According to r2SCAN with HSE06 band edges, lithium on the scandium site in cubic O3Sc2 [Ia-3, #206] (on the 8a site with 6 O neighbours at a mean 2.12 Å, in the growth that favours it most, with chemical potentials relative to the elements of -2.8 eV for Li and -8.01 eV for Sc) (remark: not checked against measurements) has a formation energy at the VBM for charge state +2 of 2.27 eV, a formation energy at the VBM for charge state +1 of 3.27 eV, a formation energy at the VBM for charge state 0 of 4.21 eV, a formation energy at the VBM for charge state -2 of 6.16 eV and an energy of defect formation with the Fermi level at the gap centre of 0.47 eV. According to HSE06//r2SCAN+rVV10, the reaction O(surface) + 2 HF(g) → 2 F(surface) + H2O(g) on F-substituted TiO2-terminated tetragonal SrTiO3(001), initially bare, with 9.9 O per nm² each swapped for 2 F (1.21 nm² cell) (remark: not checked against measurements; a rebuilt layer, which a real surface needn't reach; the slab may be too thin) has an integral reaction energy at this coverage, averaged from zero coverage of -2.07 eV and a mean energy change of the reaction on going from 7.4 nm⁻² to this coverage of -1.95 eV. According to DFT-LDA, polar Pca2₁ ZrO2 containing Ga on 6.25% of cation sites together with compensating O-site vacancies on 1.56% of O sites ((001) film at -1% biaxial strain, one quasi-random Zr30Ga2O63 cell, uniform polarization reversal with oxygen crossing the cation planes, through Pbcm) (remark: not checked against measurements) has a polarisation switching barrier of 119.8 meV per formula unit, an energy of the polarization-reversed state with respect to the starting state, for a fixed dopant arrangement of 11.1 meV per formula unit and a Ps = ΔP/2 along the c axis of 71.5 μC/cm2. According to ωB97X-D3(BJ), the reaction of TaH2Br3 with H2 to form TaH3Br2 and HBr in the gas phase has a S(TS) − S(separated reactants) at 298 K and 1 bar on the singlet spin surface of -103.5 J/(mol K) and a ΔZPE‡ (singlet, relative to separated reactants) of 6.9 kJ mol⁻¹. According to LAK on r2SCAN geometries, an H atom (of a hydroxyl; nearest O at 0.974 and 2.01 Å; its O has In at 2.11 Å (which has 5 O), In at 2.17 Å (5 O)) at interstitial H (charge -1; as a hydroxyl; nearest metals Ga at 2.5 Å, In at 2.7 Å, In at 2.8 Å, In at 3.2 Å and Ga at 3.2 Å) in amorphous oxide with a metal composition of In:Ga:Zn = 1:4:1 (remark: such values missed their lab check, which had only other elements; a learned potential made the glass; metals trap two of the electrons, and in HSE06 such forms are almost never as stable as charge +1) has a ²H quadrupole coupling C_Q (eQV_zz/h) of 0.268 MHz and an asymmetry ηQ of the quadrupole coupling tensor of 0.09. At the LAK on r2SCAN geometries level, an O atom (bonded to 1 In and 2 Ga; 2.37 Å from the defect) at interstitial H (charge +1; as a hydroxyl; nearest metals Ga at 2.5 Å, Ga at 2.7 Å, Ga at 2.7 Å, In at 2.7 Å and Ga at 3.3 Å) in amorphous In-Ga oxide (In:Ga = 1:2) (remark: such values missed their lab check; a learned potential made the glass) shows a ¹⁷O QCC (C_Q) of 5.24 MHz. At the HSE06 hybrid DFT level, N on O's site next to Ta on Hf's site in monoclinic HfO2 [P21/c] (on the O site with 3 Hf neighbours at a mean 2.08 Å, net spin 1 μB at charge +3 and 0 μB at charge +2, in a metastable form at charge +2) (remark: one charge is never the lowest (negative U); the pair isn't bound at some charges) shows a (+2/+3) charge transition level above the VBM of 1.78 eV and a (+2/+3) charge transition level below the CBM of 3.94 eV. According to rev-vdW-DF2, H2* on CoSi2(111) (Si-terminated) with 10.8 H per nm² pre-adsorbed (1.12 nm² cell) has a Bader charge on the adsorbate (net) of -0.01 e, a work-function difference between the surface with and without the adsorbate of 0.00 eV and a highest unscaled harmonic adsorbate frequency ω_max of 4272 1/cm. At the HSE06 hybrid DFT level, an arsenic substitutional paired with a selenium substitutional in Si (charge 0, spin 1/2, about C3v symmetry, nucleus: Si with 4 Si at 2.35 to 2.36 Å, 3.86 Å from the atom with the most spin, mean of 3 alike) (remark: probably depends on the cell's size; the isotropic part lacks core polarization) shows a Si-29 contact hyperfine constant of -16.3 MHz and an axial component b of the ²⁹Si hyperfine tensor (A∥ = a + 2b) of -0.74 MHz. At the HSE06-D3(BJ)//r2SCAN+rVV10 level, the reaction O-Ga(NMe2)2* + H2O → O-Ga(NMe2)(OH)* + HNMe2 (co-reactant's ligand exchange; following O-H* + Ga(NMe2)3 → O-Ga(NMe2)2* + HNMe2; the grafted Ga is bonded to two O of the surface) on hydroxylated bixbyite In2O3(111), with 3.4 bridging OH per nm² (1.78 nm² cell) (remark: r2SCAN+rVV10 missed its lab check on barriers; a higher saddle may lie on the way; the barrier may be largely the molecule's release from another site) shows an energy barrier measured from the adsorbed state of 1.57 eV, a saddle-point energy relative to the separated reactants of 0.40 eV and an Eb,rev referenced to the adsorbed products of 1.35 eV. According to DD-RSH-CAM, Ta on In's site in InAlP2 [P-4m2] has a zero-phonon line energy E_ZPL for capture of a hole by the defect with charge 0 of 1.21 eV, a reorganization energy for hole capture by the q = 0 defect of 0.15 eV, a mean energy of the phonons coupled to hole capture by a centre of charge 0 of 37 meV, a HR factor S, lower limit (h⁺ capture, charge state 0) of 3.9, a classical hole capture barrier (q = 0) of 1.97 eV and a luminescence peak if a centre of charge 0 captures a hole radiatively of 1.07 eV. At the DFT (PBEsol) level, diffusive transport of ruthenium in the bulk of iridium (remark: the same calculation in r2SCAN missed its lab check; not relaxed in its magnetic state) shows a diffusion activation energy Q, including any defect formation of 4.90 eV. According to r2SCAN meta-GGA, gold on the scandium site in monoclinic Al7N8Sc [Cm, #8] (an ordered alloy) (remark: the spin is unsure) has an Au site-projected magnetic moment inside the PAW augmentation sphere, defect charge +1 of 0.76 μB, an Au site-projected magnetic moment inside the PAW augmentation sphere, defect charge 0 of 0.56 μB and an Au site-projected magnetic moment inside the PAW augmentation sphere, defect charge -1 of 0.29 μB. At the PBE0-D3(BJ)/SMD//B3LYP-D4 level, water attack facilitated by H3PO4(aq) on the SiN_x model cluster Si(NH2)F2-NH2 with rupture of the Si–N bond (3 further explicit waters, etchant at 1 mol/L, associative path) (remark: this method missed its lab check) shows a ΔG(INT1, adduct) at 25 °C relative to separated reactants of -28.6 kJ mol⁻¹. According to r2SCAN meta-GGA, amorphous Ga2O3 with one added Ti atom (charge +4, mean over cells' lowest sites) (remark: a learned potential made the glass) has a net Bader charge of Ti of 2.34 e and a total magnetic moment of 0.0 μB. According to r2SCAN+rVV10, a 4-atom Nb cluster on bare GaN(10-10) (lowest form found, unreacted with the surface) (remark: this method missed its lab check; the intact adatom is only metastable; the flat form isn't level) has an island binding energy per atom with respect to well-separated adatoms (> 0 if bound) of 0.50 eV and a detachment energy of one atom to an isolated adatom of 0.97 eV.